Calculated properties

cubic CsPbBr3 [Pm-3m] by DFT (PBEsol) (remark: doubtful) -> energy relative to the Pnma structure 30.26 meV/atom
cubic calcium fluoride by vdW-DF -> energy relative to the Pnma structure -40.94 meV/atom
zinc-blende tin monosulfide by r2SCAN+rVV10 -> energy relative to the Pnma structure 439.6 meV/atom
HAlO2 [Pmn21] by revPBE (remark: doubtful: it includes the strain energy of another functional's geometry) -> energy relative to the Pnma structure 34.34 meV/atom
PtSi [Pm-3m] by SCAN (remark: doubtful: it includes the strain energy of another functional's geometry) -> energy relative to the Pnma structure 552.3 meV/atom
rutile TiO2 [P42/mnm] by DFT (PBEsol) -> energy relative to the Pnma structure -34.75 meV/atom
manganese arsenide [Fm-3m, #225] by DFT (PBE) (remark: doubtful: it includes the strain energy of another functional's geometry) -> energy relative to the Pnma structure 189.4 meV/atom
platinum monogermanide [F-43m, #216] by DFT (r2SCAN) (remark: doubtful: it includes the strain energy of another functional's geometry) -> energy relative to the Pnma structure 270.1 meV/atom